Computed values

formula & system & functional & remark & shortest bond from adsorbate F to surface Mo [Å] & largest adsorption-induced change in Si-F bond length [Å] \\
\hline
SiMe3F adsorbed on bare Mo(110) & adsorbed without dissociation, 0.89/nm² & r²SCAN+rVV10 & at best metastable, as a reacted form is lower in r2SCAN+rVV10 & 2.33 & 0.044 \\